First-principles data

polar orthorhombic (Pca21) ZrO2 with Gd on 6.25% of the cation sites, Si on 3.12% of the cation sites and compensating vacancies on 1.56% of the O sites, stress-free, one quasi-random Zr29Gd2SiO63 cell by DFT-HSE06 (remark: not checked against measurements; 4f levels left out) => calculated band gap (counting any defect levels) 5.30 eV
the gas-phase ion-pair formation e⁻ + CF3OCHF2 → CF3OCHF⁺ + F⁻ + e⁻, parent molecule: difluoromethyl trifluoromethyl ether by CCSD(T)//ωB97X-D3(BJ) (remark: not checked against measurements) => Eth (thermochemical, 0 K) 9.81 eV